First-principles data

We ran r2SCAN ΔSCF on HSE06 geometries on a Ga atom (bonded to 4 O at 1.86 to 2.02 Å and 1 F at 1.97 Å; bonded to the added F; 2.4 Å into the amorphous InGaZnO4 from the interface) at an O vacancy with added H and F (charge +2; 2.9 Å into the amorphous InGaZnO4 from the interface) in a stack of a-SiO2 on a-InGaZnO4 (remark: atoms' shifts narrowly missed their lab check; one small model of the interface; includes a wider rearrangement of the stack) and found that its ΔEB(Ga 2p) referenced to the average line position inside the a-InGaZnO4 layer without the defect is 1.04 eV.
When an O atom (bonded to 3 In; 3.55 Å from the defect) at an O vacancy holding two H (charge +2; as one H on metal and a hydroxyl; the missing O was bonded to 3 In and 1 Ga; nearest metals Ga at 1.8 Å, In at 2.2 Å, In at 2.5 Å, In at 2.8 Å and In at 3.6 Å) in amorphous In-Ga-Zn oxide (In:Ga:Zn = 10:1:1) is calculated with DFT-r2SCAN (remark: such values missed their lab check; a learned potential made the glass; includes a lasting rearrangement of the glass), the nuclear quadrupole coupling constant C_Q of ¹⁷O is 3.64 MHz and the electric-field-gradient (EFG) asymmetry η is 0.86.
We ran DFT-r2SCAN on Si-terminated CoSi2(111)/β-Si3N4(0001) coincidence interface with Ag on the Co site (one impurity atom per 0.49 nm², near-coincidence match of 4:1 surface cells, in-plane rotation 0°, misfit accommodated by straining Si3N4 -1.2% and -1.2%) (remark: not checked against measurements; an idealized interface, with no sites tried inside the Si3N4; depends on the coverage, as the cell is narrow) and found that its solute binding energy at the most stable site relative to a substitutional site in bulk CoSi2, negative if bound is -0.95 eV.
We ran DFT-r2SCAN on the (Te_As–Si_As) defect complex in zinc-blende GaAs (space group F-43m, no. 216) (minimum-energy configuration at every charge state) and found that its elastic dipole P at charge 0, with Pij = P δij (positive for expansion of the host) is 5.4 eV.
When an O atom (bonded to 2 In and 2 Ga; to 2 In and 1 Ga without the defect; 3.67 Å from the defect) at interstitial H (charge -1; as a hydroxyl; nearest metals Ga at 2.5 Å, In at 2.7 Å, Ga at 2.8 Å, Ga at 3.0 Å and In at 3.1 Å) in amorphous In-Ga oxide (In:Ga = 1:2) is calculated with LAK on r2SCAN geometries (remark: such values missed their lab check; a learned potential made the glass; metals trap two of the electrons, and in HSE06 such forms are almost never as stable as charge +1), the nuclear quadrupole coupling constant C_Q of ¹⁷O is -3.34 MHz.
When the gas-phase ligand exchange Mo(C2H5)Cl3 + Zn(C2H5)2 → Mo(C2H5)2Cl2 + Zn(C2H5)Cl is calculated with transition-state theory with Eckart tunneling on PW6B95-D3(BJ)//ωB97X-D3(BJ) (remark: not checked against measurements; overstated, as the saddle lies below the reactants), the log10(k∞/cm³ molecule⁻¹ s⁻¹) at 100 °C is -16.9, the log10(k∞/cm³ molecule⁻¹ s⁻¹) at 200 °C is -16.8, the log10(k∞/cm³ molecule⁻¹ s⁻¹) at 300 °C is -16.8 and the log10(k∞/cm³ molecule⁻¹ s⁻¹) at 400 °C is -16.7.
When the reaction WF6 → WF5* + F* (dissociative adsorption) on clean Pt(111) (surface supercell of 1.07 nm²) is calculated with transition-state theory on RPBE//r2SCAN+rVV10 (remark: r2SCAN+rVV10 missed its lab check on barriers; a higher saddle may lie on the way; its electronic state is in doubt), the base-10 logarithm of the per-site rate (s⁻¹, per free site) of barrier crossing from the gas at 1 Torr and 100 °C is -27.5, the base-10 logarithm of the per-site rate (s⁻¹, per free site) of barrier crossing from the gas at 1 Torr and 200 °C is -21.4, the base-10 logarithm of the per-site rate (s⁻¹, per free site) of barrier crossing from the gas at 1 Torr and 300 °C is -17.3 and the base-10 logarithm of the per-site rate (s⁻¹, per free site) of barrier crossing from the gas at 1 Torr and 400 °C is -14.4.
We ran transition-state theory on RPBE//r2SCAN+rVV10 on the reaction O-VO(OiPr)2* → O-VO(OH)(OiPr)* + MeCH=CH2 (alkene elimination; following O-H* + VO(OiPr)3 → O-VO(OiPr)2* + iPrOH; the grafted V is bonded to one O of the surface) on α-cristobalite SiO2(101) terminated by 4.9 non-geminal single silanol groups per nm² (surface supercell of 1.63 nm²) (remark: not checked against measurements) and found that its log10 of k in 1/s for the activated step at a temperature of 100 °C is -11.2, its log10 of k in 1/s for the activated step at a temperature of 200 °C is -5.9, its log10 of k in 1/s for the activated step at a temperature of 300 °C is -2.5 and its log10 of k in 1/s for the activated step at a temperature of 400 °C is -0.1.
When a C atom (bonded to H, N and C; one of 2 alike) of intact adsorbed pyridine on clean GaN(10-10) (adsorption density 1.01 nm⁻²) is calculated with r2SCAN on r2SCAN+rVV10 geometries, the Bader effective charge of carbon in the ground state is 0.46 e and the range of initial-state C 1s core-level shifts among like atoms (max − min) is 0.11 eV.
We ran ωB97M-V/SMD//B3LYP-D4 on first TS, Si-Si cleavage of Si(OH)3-SiH2SiH3 (Si cluster) by HF, aq. (3 further explicit waters, etchant at 1 mol/L, associative path; at this point: Si-F forms) and found that its Wiberg bond index of the Si–Si bond to the leaving group is 0.88, its IAO partial charge of the central Si is 1.56 e, its IAO atomic charge on the departing Si atom is 0.10 e and its WBI of the forming Si–F bond is 0.21.
We ran ωB97M-V/SMD//B3LYP-D4 on Si(OH)3-N(SiH3)2 + H2O2 (O-O intact) in aqueous solution, Si-N bond cleavage (silicon nitride cluster model) (microsolvated by 3 extra waters, 1 mol/L etchant, associative route) (remark: this method missed its lab check) and found that its electronic energy ΔE of the product complex referenced to the free reactants is -44.0 kJ/mol.
When O migration by the interstitial mechanism in MoN (space group Pnma) (at rest O takes a site of N and pushes that atom out, in the fastest direction, along [010]) is calculated with r2SCAN+rVV10 + harmonic transition-state theory on rescaled r2SCAN geometries and vibrations (remark: not checked against measurements; the lowest interstitial has a host atom off its site, which may take a high barrier to reach; in the undisturbed crystal it would dissolve less, bind to vacancies much more strongly and perhaps move faster; the small cell strains the saddle, raising its energy; one saddle of the network is mostly a move of host atoms, with an assumed prefactor; one hop wasn't confirmed by a DFT saddle, so a barrier may be higher; a lower path may have been missed; most of the impurity would be trapped at vacancies, so a measured diffusivity would be lower; reaching this path from the most stable site may cost more), the log10 of the diffusion coefficient in m²/s at 100 °C is -42.7, the log10 of the diffusion coefficient in m²/s at 400 °C is -26.9, the log10 of the diffusion coefficient in m²/s at 800 °C is -19.5, the activation energy for diffusion from the Arrhenius slope at 400 °C is 2.64 eV and the log10 D0 (D0 in m²/s, T = 400 °C) is -7.1.